DFT results

We ran TASK on an O vacancy with 2 Al substituting for 2 adjacent Hf near the monoclinic HfO₂(001)/amorphous SiO₂ interface (0.7 Å from interface 1 in m-HfO₂) (remark: one site in one model; involves a charge at which the stack's own anions bond to each other; the same calculation in HSE06 missed its lab check) and found that its transition level above valence band of monoclinic HfO2 (+2/0) is 0.49 eV.